{"formula": "Be3(AsO4)2", "sg": "C2/c", "xc": "r²SCAN", "average Bader volume of Be [Å3]": 1.4, "average Bader volume of As [Å3]": 7.3, "average Bader volume of O [Å3]": 14.9}
{"formula": "Ca2PtAl3", "sg": "P63/mmc", "xc": "r²SCAN", "spectral width of the hyperbolic regime [eV]": 0.00, "average imaginary part of the interband relative permittivity (800–2500 nm)": 24}
{"formula": "BaPa4O10", "sg": "I4/mmm", "xc": "r²SCAN", "average Bader volume of Ba [Å3]": 23.2, "average Bader volume of Pa [Å3]": 15.8, "average Bader volume of O [Å3]": 12.6}
{"formula": "InTiF4", "sg": "C2/c", "xc": "r2SCAN+U", "Ti magnetic moment [μ_B]": 0.72}